Relaxed structures from a DFT study of the reaction Ni(tmeda)Cl2* → Ni(tmeda)Cl* + Cl* on Al/Ni-terminated NiAl(110) precovered with 5.5 C2H5 per nm²

They can include metastable forms and reference structures, such as a clean host or a free molecule. Learned potentials proposed many of the starting structures, and made any amorphous part.

A slab (Al56C18H45Ni56), relaxed in rev-vdW-DF2 with the first 56 atoms held:
175
Lattice="14.112 0 0 -4.704 11.6418 0 0 0 27.5" pbc="T T F"
Ni 0 0 6
Ni 7.056 0 6
Al 4.704 0.832 6
Al 11.76 0.832 6
Ni 2.352 1.663 6
Ni 9.408 1.663 6
Al 0 2.495 6
Al 7.056 2.495 6
Ni 4.704 3.326 6
Ni 11.76 3.326 6
Al 2.352 4.158 6
Al 9.408 4.158 6
Ni 0 4.989 6
Ni 7.056 4.989 6
Al -2.352 5.821 6
Al 4.704 5.821 6
Ni 2.352 6.652 6
Ni 9.408 6.652 6
Al 0 7.484 6
Al 7.056 7.484 6
Ni -2.352 8.316 6
Ni 4.704 8.316 6
Al 2.352 9.147 6
Al 9.408 9.147 6
Ni 0 9.979 6
Ni 7.056 9.979 6
Al -2.352 10.81 6
Al 4.704 10.81 6
Ni 3.528 0 8.037
Ni 10.584 0 8.037
Al 1.176 0.832 8.037
Al 8.232 0.832 8.037
Ni 5.88 1.663 8.037
Ni 12.936 1.663 8.037
Al 3.528 2.495 8.037
Al 10.584 2.495 8.037
Ni 1.176 3.326 8.037
Ni 8.232 3.326 8.037
Al -1.176 4.158 8.037
Al 5.88 4.158 8.037
Ni 3.528 4.989 8.037
Ni 10.584 4.989 8.037
Al 1.176 5.821 8.037
Al 8.232 5.821 8.037
Ni -1.176 6.652 8.037
Ni 5.88 6.652 8.037
Al 3.528 7.484 8.037
Al 10.584 7.484 8.037
Ni 1.176 8.316 8.037
Ni 8.232 8.316 8.037
Al -1.176 9.147 8.037
Al 5.88 9.147 8.037
Ni -3.528 9.979 8.037
Ni 3.528 9.979 8.037
Al 1.176 10.81 8.037
Al 8.232 10.81 8.037
Al 11.757 0.76 10.041
Al 0.01 2.463 10
Al 9.416 4.14 10.03
Ni 0.044 4.998 10.023
Ni 7.075 4.983 9.982
Al -2.325 5.798 10.029
Ni 9.396 6.634 10.013
Al 2.373 9.128 9.994
Ni -0.017 9.97 10.019
Ni 2.408 11.629 10.011
Al 4.745 0.814 10.112
Al 7.089 2.458 10.06
Ni 4.751 3.246 10.129
Ni 11.696 3.263 10.06
Al 2.411 4.13 10.052
Al 4.694 5.763 10.07
Al 0.026 7.448 10.071
Al 7.078 7.46 10.05
Ni -2.321 8.305 10.079
Ni 4.684 8.256 10.06
Al 9.418 9.103 10.085
Ni 7.099 9.912 10.072
Al -2.341 10.796 10.076
Al 4.76 10.794 10.066
Ni -4.662 11.617 10.129
Ni 2.373 1.627 10.208
Ni 9.47 1.638 10.18
Ni 2.411 6.639 10.215
Ni 12.907 1.648 11.853
Ni 1.141 3.316 11.855
Ni 8.293 3.345 11.928
Ni 10.601 4.973 11.917
Ni 5.875 6.616 11.91
Ni 1.281 8.363 11.898
Ni 3.538 9.909 11.901
Al -1.173 4.098 11.989
Ni -1.214 6.595 12.029
Ni -3.556 9.922 12.001
Al 1.237 10.77 12.04
Ni -1.132 11.627 12.03
Ni 6.05 1.611 12.124
Al 5.983 4.176 12.08
Ni 3.543 4.924 12.054
Al 10.588 7.415 12.057
Ni 8.217 8.185 12.135
Al -1.104 9.098 12.111
Al 5.859 9.098 12.053
Ni 5.981 11.6 12.123
Al 8.287 0.736 12.178
Al 1.146 5.785 12.212
Al 8.262 5.781 12.188
Al 8.22 10.712 12.152
Al 3.633 2.445 12.285
Al 1.129 0.846 12.379
Al 10.591 2.498 12.504
Al 3.584 7.454 12.576
C -1.79 10.123 13.77
H -1.503 11.217 13.85
H 3.3 4.753 13.903
H -0.932 6.712 13.852
H -2.906 10.161 13.895
C 6.952 1.192 14.003
C 3.389 3.625 14.003
C 0.135 6.326 13.956
C 6.785 11.287 14.031
C 8.245 7.364 14.061
H 8.052 1.112 14.201
H 7.806 10.862 14.232
C 0.687 1.305 14.347
H 8.08 6.278 14.277
H 0.657 7.227 14.315
H 11.586 0.671 14.409
H 6.762 2.209 14.369
H 0.72 2.409 14.355
H 2.386 3.352 14.36
H 11.017 4.177 14.404
H 7.302 7.802 14.415
H -0.39 1.082 14.461
C 10.883 3.078 14.464
C 3.469 7.441 14.63
H 5.743 9.438 14.613
H 1.857 10.762 14.624
H -0.437 4.348 14.731
H 10.359 7.328 14.675
H 11.862 2.683 14.796
H 5.417 3.743 14.842
H 5.196 0.226 14.881
C 6.292 0.152 14.914
H 2.585 6.826 14.864
H 3.214 8.47 14.943
H 9.56 8.899 14.896
C 5.832 10.49 14.927
H 4.812 10.9 14.895
H 5.084 5.994 14.978
C 9.405 7.812 14.956
H -0.123 9.343 14.978
C -1.219 9.435 15.028
C 4.416 3.366 15.113
C 0.089 5.26 15.059
H -1.627 8.42 15.14
H 8.828 3.203 15.19
H 4.518 2.293 15.327
H 1.103 4.954 15.362
C 4.675 6.917 15.414
H 5.499 7.642 15.436
H 2.531 0.927 15.486
C 9.794 2.764 15.49
C 1.443 0.766 15.564
H 9.64 1.68 15.614
H -3.423 11.329 15.705
H -1.471 10.001 15.941
H 6.61 0.285 15.964
H -0.43 5.632 15.96
H 9.214 7.548 16.012
H 6.177 10.488 15.978
H 4.125 3.87 16.05
H 1.108 1.266 16.49
H 10.045 3.168 16.486
H 4.416 6.702 16.467
